Computed values

Crystal & Symmetry & Method & Energy of mixing from K3YCl6 and Na3YCl6 in the R-3 structure [meV/atom] \\
\hline
KNa2YCl6 & R-3 & HSE06 & 5.193 \\